Simulation summary

Co<sub>3</sub>Mn<sub>2</sub>Th (P6/mmm), (11-22)-oriented surface
functional: r2SCAN
specific surface energy: 1.90 J/m²

TaW<sub>5</sub> (Cmmm), (131)-oriented surface
functional: r2SCAN
specific surface energy: 3.46 J/m²

AlB<sub>2</sub>W<sub>2</sub> (Cmmm), (130)-oriented surface
functional: r2SCAN
specific surface energy: 2.40 J/m²

TaNb4C4 (C2/m), (201) surface
functional: r²SCAN+rVV10
specific surface energy: 2.49 J/m²

Ni2NbGa (P63/mmc), (20-21) surface
functional: r2SCAN
specific surface energy: 2.53 J/m²

Ga (Fm-3m), (111) surface
functional: PBEsol
specific surface energy: 0.54 J/m²
measured: Ga (Cmce): mean surface energy = 0.77 J/m² (293 K)

LaMnO<sub>6</sub>SbSr (Pc), (11-3)-oriented surface
functional: r2SCAN
specific surface energy: 0.95 J/m²

GeO<sub>8</sub>Si<sub>3</sub> (Immm), (010)-oriented surface
functional: r2SCAN
specific surface energy: 1.25 J/m²

B<sub>2</sub>C<sub>2</sub>Tb (P4/mbm), (001)-oriented surface
functional: r2SCAN
specific surface energy: 1.80 J/m²

ThPd5Ag2 (I4/mmm), (001) surface
functional: r²SCAN+rVV10
specific surface energy: 1.53 J/m²

perovskite GeO<sub>3</sub>Sr, (310)-oriented surface
functional: r2SCAN
specific surface energy: 1.24 J/m²

Al<sub>4</sub>Fe<sub>4</sub>Ga<sub>4</sub>Sc (I4/mmm), (101)-oriented surface
functional: r2SCAN
specific surface energy: 1.65 J/m²

InNTi<sub>3</sub> (Pm-3m), (111)-oriented surface
functional: PBEsol
specific surface energy: 2.10 J/m²

Mo7Tc (P4/mmm), (210) surface
functional: r2SCAN
specific surface energy: 3.32 J/m²

CuInMgTe<sub>3</sub> (Cm), (112)-oriented surface
functional: r2SCAN
specific surface energy: 0.37 J/m²

tetragonal Ag2CePd5(001) surface (I4/mmm)
functional: r²SCAN+rVV10
specific surface energy: 1.52 J/m²

Au<sub>5</sub>Sr<sub>2</sub>Zn<sub>5</sub> (Pmmm), (012)-oriented surface
functional: r2SCAN
specific surface energy: 0.91 J/m²

CeO<sub>8</sub>U<sub>3</sub> (Cmmm), (310)-oriented surface
functional: r2SCAN
specific surface energy: 0.98 J/m²

HfN<sub>5</sub>Sc<sub>4</sub> (Immm), (010)-oriented surface
functional: r2SCAN
specific surface energy: 1.46 J/m²

MgZrN2 (P3m1), (11-20) surface
functional: r2SCAN
specific surface energy: 1.94 J/m²

AgGaMgTe<sub>3</sub> (Cm), (100)-oriented surface
functional: r²SCAN+rVV10
remark: may be polar
specific surface energy: 0.47 J/m²

Hf2Sn (Pnma), (103) surface
functional: r2SCAN
specific surface energy: 1.68 J/m²

O<sub>4</sub>SeSr (Pbcn), (001)-oriented surface
functional: r2SCAN
specific surface energy: 0.07 J/m²

STeTl (P1), (001)-oriented surface
functional: r2SCAN
remark: may be polar
specific surface energy: 0.31 J/m²